Computed values

Formula & Functional & Remark & Result \\
\hline
C2/m Ni3Sn4(001) on I-42d MgGeAs2(001) & r2SCAN+rVV10 & this method failed a lab check: work of separation & work of separation 1.48 J/m² \\
Ni(111)/baddeleyite-type HfO$_{2}$(001) & r2SCAN+rVV10 & this method failed a lab check: a work of adhesion's change between two substrates & work of separation 1.63 J/m²; work of adhesion (at most twice the metal's surface energy) 1.63 J/m²; contact angle 110 degrees \\